crystal	space group	case	functional	remark	result
Ga2SeS	Cm	-2% uniaxial strain along [100]	rev-vdW-DF2	doubtful: it relaxed to a cell whose proportions differ from the given one's by over 8%	theoretical min. direct gap 1.535 eV
Hf6CO2	P-31m	-	r2SCAN+rVV10	-	electronic density of states near the Fermi level (within about 0.2 eV) 0.670 states/eV per atom
Ca2Rh	Pnma	-	HSE06	-	incompressibility 45 GPa
Sc4Ag2HgAl	R-3m	-	PET-OMat-S (machine-learned potential)	-	GH 31.63 GPa; VRH-averaged elastic modulus E 83.54 GPa; C11 133.6 GPa; C12 55.34 GPa; C13 44.16 GPa; C33 144.3 GPa
CaNiSnGe2	I4mm	-	PBEsol+SOC	-	electronic density of states near the Fermi level (within about 0.2 eV) 0.357 states/eV per atom
Pb3O4	P42/mbc	-2.4% uniaxial strain along [110]	PET-OMat-S (machine-learned potential)	-	E_strain 2.058 meV atom⁻¹; σ (uniaxial, tension positive) -1.387 GPa
BaCdPCl	R3m	-	TM	-	ΔHf -1.19 eV/atom
Li5PTe	P4/mmm	-	r²SCAN	-	theoretical min. direct gap 2.092 eV
AlInSi2Te6	P312	-	HSE03	-	average electron effective mass 0.29 m0
CrCu3	I4/mmm	-	PBEsol	not the ground state	density ρ 8.300 g/cm³; average nearest-neighbor distance 2.560 angstrom; a 3.685 angstrom; cell parameter along the c axis 14.30 angstrom; average Cu-site bond length (12 nearest neighbors) 2.580 angstrom
Sc4Fe	I4/m	-1.5% uniaxial strain along [001]	PBEsol	-	electronic density of states near the Fermi level (within about 0.2 eV) 0.966 states/eV per atom; E_strain 1.653 meV atom⁻¹; σ (uniaxial, tension positive) -1.933 GPa
CaAl2Po4	I422	-	TASK	-	average electron effective mass 0.30 m0
C26H20N2O4Se4	C2/c	-	r2SCAN+D3(BJ)	-	average electron effective mass 2.34 m0
Mo2SSe3	P-1	-	r2SCAN+rVV10	-	energy relative to the Pm ordering 0.708 meV atom⁻¹
Cs4MgCdSn2	C2/m	-	PBEsol	-	θD from the mean sound velocity 106.2 K
Cu5AgNi2	I4/mmm	-	SevenNet-l3i5 (machine-learned potential)	-	ΔHf 0.02 eV/atom
Ca2Ni2O5	P4/mmm	-	PBEsol+DMFT	-	largest paramagnetic-state d-shell local moment at long times 0.513 μB; instantaneous d-shell moment (maximum over sites) 1.340 μB; QP mass enhancement 2.911
Co5Ni3Ru2	Amm2	-	HSE06	doubtful: it includes the strain energy of another functional's geometry	ΔHf 0.08 eV/atom
Ba4Bi2S	I4/mmm	at 4.5 GPa	PBEsol	-	V/N 38.3 Å³ per atom
HfSn3S6Se2	C2	-	PBEsol	doubtful: the gap is so narrow that the bands may be inverted	average electron effective mass 0.33 m0
Xe	P63/mmc	-	r2SCAN+rVV10	-	structural energy difference ΔE relative to the fcc phase -0.04 meV atom⁻¹
C8H28F10N4O2Ti2	P21/c	-	MS0	not the ground state	magnetization M 0.00 Bohr magnetons per atom
NbW3C4	Fmm2	-	rMS-RPBEl	-	electronic density of states near the Fermi level (within about 0.2 eV) 0.350 states/eV per atom
MgCu2Zn3Si2	P3m1	-	PET-OMat-S (machine-learned potential)	without LO-TO splitting	top zone-centre optical mode 325 cm-1